Calculated properties

## CuNi3O4 (space group I4/mmm)
r2SCAN+U results
volume: 9.2 Å³/atom

## Mg2Cr5C3 (space group R-3m)
r²SCAN results
density: 4.59 g/cm³
energy above competing phases: 124 meV/atom
cohesive energy: 4.25 eV/atom
states at Fermi level: 0.34 per eV per atom

## W2Ga2Al2Si (space group C2/m), (401) surface
r²SCAN results
work function: 4.40 eV

## Co2IrSn (space group I4/mmm)
r²SCAN results
density: 12.72 g/cm³
energy above competing phases: 209 meV/atom
cohesive energy: 4.88 eV/atom
states at Fermi level: 0.54 per eV per atom

## Ni2ZnAs2 (space group I4/mmm)
r2SCAN+rVV10 results
formation energy: -0.14 eV/atom

## CoScVS4 (space group Imma)
r2SCAN+rVV10 results
largest atomic moment: 2.31 μB
magnetisation: 0.09 T
size of the spin polarisation at Fermi level: 100 %
lead of parallel spins over the best other order: -86 meV per magnetic atom

## SiTeSe (space group P21/c)
r2SCAN+rVV10 results
volume: 32.9 Å³/atom

## TiVO4 (space group P2/m)
r2SCAN+U results
volume: 11.3 Å³/atom

## β-NaFeO2-type cadmium germanium nitride
HSE06 results
calculated band gap: 2.26 eV

## Y2MoO5(O2) (space group P2/c)
r2SCAN+rVV10 results
density: 5.10 g/cm³
energy above competing phases: 102 meV/atom
cohesive energy: 6.30 eV/atom

## TiMo6Se2S6 (space group R-3)
r²SCAN results
shear modulus: 32 GPa
Young's modulus: 85 GPa

## Co3F10 (space group P21)
r2SCAN+U results
largest atomic moment: 3.27 μB
magnetisation: 0.00 T
lead of parallel spins over the best other order: -129 meV per magnetic atom